Calculations on Nb on Zr's site next to a vacancy of O in monoclinic ZrO2 [P21/c] (charge +2, spin 1/2, on the O site with 3 Zr at a mean 2.09 Å, about C1 symmetry, nucleus: O with 1 Nb at 1.93 Å and 2 Zr at 2.18 to 2.24 Å, 1.93 Å from the atom with the most spin) with DD-PBE0 on HSE06 geometries yield a ¹⁷O isotropic hyperfine coupling constant of 2.92 MHz, an electron–nuclear dipolar coupling constant T for ¹⁷O (A∥ = A_iso + 2T) of -3.08 MHz and a local spin population from Voronoi analysis of 0.017 electrons. Calculations on Sn on Si's site next to Zn on Si's site in diamond cubic Si [Fd-3m] (net spin 1 μB at charge -1 and 0 μB at charge -2) with DD-r2SCAN (remark: from an extrapolated curve; such barriers missed their lab check, and real ones can be far lower) yield a classical barrier for hole capture at charge state -2 (configuration-coordinate diagram) of 1.67 eV. With r²SCAN, we obtain for Os migration by the vacancy mechanism in NbN [P-6m2] (on N's site, paired with a vacancy of N) a Bader charge of Os in the lowest-energy configuration of -1.44 e, a magnetic moment of the osmium atom in the minimum-energy configuration of 0 μB, a relaxation volume in the lowest-energy state of 16.4 Å³, a shortest Os-N distance in the lowest-energy state of 2.25 angstrom and a shortest Os-Nb distance in the lowest-energy state of 2.29 angstrom. Calculations on interstitial C (C_{i}) in rhombohedral lanthanum aluminum oxide [R-3c, #167] with DD-RSH-CAM (remark: r2SCAN misplaces the host's 4f levels; a lower state may be missing; the host's gap may be too wide; this method missed its lab check) yield a charge-state transition level (4+/2+) referenced to the VBM of 3.50 eV, a charge-state transition level (4+/2+) under the CBM of 2.92 eV, a charge-state transition level (2+/0) referenced to the VBM of 3.89 eV, a charge-state transition level (2+/0) under the CBM of 2.53 eV, a charge-state transition level (0/-) referenced to the VBM of 4.49 eV and a charge-state transition level (0/-) under the CBM of 1.93 eV.